crystal  symmetry  system  functional  largest shift of a host atom [Å]
CaIn2PbCl6  No. 146  Xe_i (q = 0) center, 30-atom cell  DFT (r2SCAN)  3.053
cesium magnesium tribromide  No. 194  Br_i (q = 0) center, 30-atom cell  DFT (r2SCAN)  1.377
Zr3PdAu2Zn3  No. 189  Zn_i (q = 0) center, 27-atom cell  DFT (PBEsol)  2.000
ordered GeS0.375Se0.125Te0.5  No. 1  F_i (q = 0) center, 32-atom cell  DFT (PBEsol)  0.444